Computed values

r²SCAN run on TiMoN₂ [P6̄m2], ε_biax = -1.5% in the (0001) plane finished: ε_⊥ (normal to the (0001) plane) = 1.500 %
PBE+D3(BJ) run on ordered W₀.₅Mo₀.₅S₂ [P6̄m2], ε_biax = +3% in the (0001) plane finished: ε_⊥ (normal to the (0001) plane) = -0.953 %
GGA-PBEsol run on Hf₂CN [R3̄m], ε_biax = +0.5% in the (0001) plane finished: ε_⊥ (normal to the (0001) plane) = -0.317 %
r²SCAN run on TiMoGe₂ [P6̄m2], ε_biax = +0.8% in the (0001) plane finished: ε_⊥ (normal to the (0001) plane) = -0.908 %
r²SCAN run on ordered CdSe₀.₂₅Te₀.₇₅ [P3m1], ε_biax = -2% in the (0001) plane finished: ε_⊥ (normal to the (0001) plane) = 1.661 %
rev-vdW-DF2 run on WNbP₂Br₂ [P6̄m2], ε_biax = -1.6% in the (0001) plane finished: ε_⊥ (normal to the (0001) plane) = 1.103 %
GGA-PBEsol run on ordered In₀.₅Ga₀.₅P [P3m1], ε_biax = -3% in the (0001) plane finished: ε_⊥ (normal to the (0001) plane) = 1.482 %
r²SCAN run on 8H-zinc sulfide [P6₃mc], ε_biax = -1.6% in the (0001) plane finished: ε_⊥ (normal to the (0001) plane) = 0.972 %